First-principles data

rhombohedral potassium chromium disulfide (KCrS$_2$) (space group R3m), neutral point defect K$_{\mathrm{i}}$, vs. pure elements, 28 atoms/cell
functional: SevenNet-0 (machine-learned potential)
formation energy: 1.8 eV

rhombohedral TiMo$_5$Al$_2$ (space group R-3m), neutral point defect v$_{\mathrm{Al}}$, vs. pure elements, 32 atoms/cell
functional: HSE
remark: doubtful: it includes the strain energy of another functional's geometry
formation energy: -0.4 eV

trigonal La$_3$PdAl$_3$Si$_2$ (space group P31m), neutral point defect N$_{\mathrm{i}}$, vs. pure elements, 27 atoms/cell
functional: r²SCAN
formation energy: -1.8 eV

monoclinic MgCd$_3$Hg$_4$Te$_8$ (space group Pm), neutral point defect v$_{\mathrm{Te}}$ (site 6 of 8), vs. pure elements, 32 atoms/cell
functional: mBEEF
remark: doubtful: it includes the strain energy of another functional's geometry
formation energy: 2.1 eV

orthorhombic Sc$_3$Ga$_2$Al$_3$P$_8$ (space group Cmm2), neutral point defect v$_{\mathrm{Sc}}$ (site 2 of 2), vs. pure elements, 32 atoms/cell
functional: revTPSS
remark: doubtful: it includes the strain energy of another functional's geometry
formation energy: 4.4 eV

triclinic In$_3$Ga$_5$P$_2$As$_6$ (space group P1), neutral point defect v$_{\mathrm{P}}$ (site 2 of 2), vs. pure elements, 32 atoms/cell
functional: PET-MAD-S 1.6 (machine-learned potential)
formation energy: 3.0 eV

MgCd3Zn2Se6 (space group P3m1), neutral Se vacancy (site 3 of 6), 48-atom cell, from the pure elements
functional: GGA-PBEsol
formation energy: 2.6 eV

tetragonal Rh$_2$CoAl$_4$ (space group P4/mmm), neutral point defect Al$_{\mathrm{Co}}$, vs. pure elements, 28 atoms/cell
functional: AM05
remark: doubtful: it includes the strain energy of another functional's geometry
formation energy: 1.4 eV

trigonal RbCaVCl$_6$ (space group P312), neutral point defect Ca$_{\mathrm{i}}$, vs. pure elements, 27 atoms/cell
functional: r²SCAN
remark: doubtful: the reference from which the result counts may be unsound
formation energy: -5.4 eV

cubic copper(I) hexafluoroantimonate (CuSbF$_6$) (space group Fm-3m), neutral point defect v$_{\mathrm{F}}$, vs. pure elements, 32 atoms/cell
functional: r²SCAN
formation energy: 2.5 eV

trigonal NaLiBe$_2$As$_2$ (space group P-3m1), neutral point defect v$_{\mathrm{Na}}$, vs. pure elements, 54 atoms/cell
functional: GGA-PBEsol
remark: doubtful
formation energy: 2.0 eV

rock-salt tin arsenide, neutral point defect v$_{\mathrm{As}}$, 32-atom cell, Sn-rich growth conditions
functional: PET-OMat-S (machine-learned potential)
formation energy: 0.7 eV